Calculated properties

Crystal  Case  Functional  Remark  Result
HCl-assisted oxidation by H$_2$O$_2$ in water of the Ge-Si bond in a GeH$_3$-SiH$_3$ cluster representing SiGe  3 further explicit waters, etchant at 1 mol/L, its parts already together, one-step oxidation  ωB97M-V/C-PCM//B3LYP-D4  this method missed its lab check  ΔG of the reactant complex vs. separated reactants (25 °C) 40.1 kJ/mol; Gibbs free energy of activation from the separated reactants, Ge–O and Si–O forming, Ge–Si and O–O breaking, 2 H transferred, T = 25 °C 143.3 kJ/mol; Gibbs energy ΔG of the post-reactive complex relative to the reactants at infinite separation (25 °C) -405.8 kJ/mol
gaseous MnH(CO)2  name: dicarbonylhydridomanganese  G0W0@ωB97X-D3(BJ)//ωB97X-D3(BJ)  not checked against measurements; a ground state's spin is unsure  E$_B$ of occupied level 7 (numbered from the HOMO, degenerate levels grouped) 11.2 eV; E$_B$ of occupied level 8 (numbered from the HOMO, degenerate levels grouped) 15.0 eV; E$_B$ of occupied level 9 (numbered from the HOMO, degenerate levels grouped) 15.4 eV; E$_B$ of occupied level 10 (numbered from the HOMO, degenerate levels grouped) 16.2 eV; E$_B$ of occupied level 11 (numbered from the HOMO, degenerate levels grouped) 16.2 eV; E$_B$ of occupied level 12 (numbered from the HOMO, degenerate levels grouped) 16.6 eV